Calculated properties

Task: estimate the r²SCAN with HSE06 band edges result for an interstitial H atom (H_{i}) in BaCuSeF (space group No. 129) (under the most favorable growth conditions for the defect).
Answer: formation energy at the VBM for charge state +1 1.19 eV, formation energy at the VBM for charge state 0 2.16 eV and formation energy at the VBM for charge state -1 3.50 eV

Q: What does hybrid DFT (HSE06) give for the C3H9F6N3O2V2(010) surface (space group No. 17) (outermost layer 2 H, subsurface HC2 (out of H4C2), a half-occupied layer of H, a half-occupied layer of N, a half-occupied layer of H, 2 N, 3 H (out of H4C2), 2 F, C and 2 F, from the bulk band edges)?
A: The electron affinity (EA) is 0.68 eV.